Simulation summary

hexagonal Zn(0001) covered by hexagonal Nb$_{2}$GaC(0001) by r²SCAN+rVV10 -> work of separation 3.46 J/m2, shortest interatomic distance across the interface 2.64 Å, contact potential difference Φ(Nb$_{2}$GaC) − Φ(Zn) 0.671 eV
cubic InP(111)A covered by hexagonal MoS$_{2}$(0001), coincidence cell 2 by r²SCAN+rVV10 -> work of separation 0.374 J/m2, shortest interatomic distance across the interface 3.15 Å, interface dipole (ID) 0.0290 eV
cubic AlAs(110) covered by fcc Au(110) by r²SCAN+rVV10 (remark: this method failed a lab check: work of separation) -> work of separation 1.43 J/m2
orthorhombic BaB$_{2}$Se$_{6}$(001) covered by cubic TlBr(110) by r²SCAN+rVV10 -> work of separation 0.299 J/m2, shortest interatomic distance across the interface 3.38 Å, interface dipole (ID) -0.665 eV
Fm-3m Al(110) on Fd-3m YIr2(110) by r²SCAN+rVV10 -> work of separation 4.58 J/m2, shortest interatomic distance across the interface 2.39 Å, contact potential difference Φ(Al) − Φ(YIr$_{2}$) -0.441 eV
orthorhombic ScGe$_{2}$(021) covered by tetragonal Sn(110), coincidence cell 4 by r²SCAN+rVV10 -> work of separation 1.41 J/m2, shortest interatomic distance across the interface 2.63 Å, contact potential difference Φ(Sn) − Φ(ScGe$_{2}$) -0.0679 eV
cubic GaSb(110) covered by orthorhombic YF$_{3}$(010) by r²SCAN+rVV10 -> work of separation 0.278 J/m2, shortest interatomic distance across the interface 2.93 Å, interface dipole (ID) 0.114 eV
rhombohedral CaCO$_{3}$(21$\bar{3}$4) covered by orthorhombic InOF(100), coincidence cell 3 by r²SCAN+rVV10 -> work of separation 1.40 J/m2, shortest interatomic distance across the interface 2.08 Å, interface dipole (ID) 0.837 eV
P63/mcm Ta5N6(10-12) on Cmcm VB(111) by r²SCAN+rVV10 -> work of separation 4.08 J/m2, shortest interatomic distance across the interface 1.99 Å, contact potential difference Φ(Ta$_{5}$N$_{6}$) − Φ(VB) -1.30 eV
cubic CaS(100) covered by cubic ZnSe(100) by r²SCAN+rVV10 -> work of separation 0.809 J/m2, shortest interatomic distance across the interface 2.38 Å, interface dipole (ID) 1.30 eV
hexagonal BeO(10$\bar{1}$0) covered by monoclinic La$_{2}$Si$_{2}$O$_{7}$(001) by r²SCAN+rVV10 -> work of separation 1.32 J/m2, shortest interatomic distance across the interface 1.66 Å, interface dipole (ID) -1.21 eV
monoclinic SrBi$_{2}$O$_{4}$(100) covered by TiO$_{2}$(101) (I4$_{1}$/amd) by r²SCAN+rVV10 -> work of separation 0.535 J/m2, shortest interatomic distance across the interface 1.79 Å, interface dipole (ID) 1.97 eV
rhombohedral RbTbSe$_{2}$(11$\bar{2}$0) covered by rhombohedral HgIn(10$\bar{1}$4), coincidence cell 2 by r²SCAN+rVV10 (remark: this method failed a lab check: work of separation) -> work of separation 0.763 J/m2
P4/mmm NbRu(101) on Fm-3m Th(111) by r²SCAN+rVV10 -> work of separation 3.13 J/m2, shortest interatomic distance across the interface 2.72 Å, contact potential difference Φ(NbRu) − Φ(Th) 0.903 eV
P42/nmc HfO2(001) on Pnnm FeAs2(010) by r²SCAN+rVV10 -> work of separation 0.832 J/m2, shortest interatomic distance across the interface 1.85 Å, interface dipole (ID) -0.565 eV
Pm-3m HoTl(110) on Ima2 Ca2Al2O5(010) by r²SCAN+rVV10 (remark: this method failed a lab check: work of separation) -> work of separation 2.10 J/m2